Computed values

Ag2ZnGeS3Te [Cm, #8]
functional: MACE-MPA-0+D3(BJ) (machine-learned potential)
energy of formation: -0.3 eV per atom